Simulation summary

Task: estimate the AFQMC on cohesion (with the RPA's size correction) result for Sr$_4$As$_2$O (I4/mmm, No. 139).
Answer: E$_{coh}$ (AFQMC) 3.98 eV per atom and relative correlation contribution to the cohesive energy 37 %

Task: estimate the AFQMC on cohesion (with the RPA's size correction) result for KCdAs (P4/nmm, No. 129).
Answer: E$_{coh}$ (AFQMC) 2.11 eV per atom and relative correlation contribution to the cohesive energy 57 %

Task: estimate the AFQMC on cohesion (with the RPA's size correction) result for NaBeBO$_3$ (P$\bar{1}$, No. 2).
Answer: E$_{coh}$ (AFQMC) 5.80 eV per atom and relative correlation contribution to the cohesive energy 26 %

Task: estimate the AFQMC on cohesion (with the RPA's size correction) result for KAs$_2$ (C2/m, No. 12).
Answer: E$_{coh}$ (AFQMC) 2.71 eV per atom and relative correlation contribution to the cohesive energy 62 %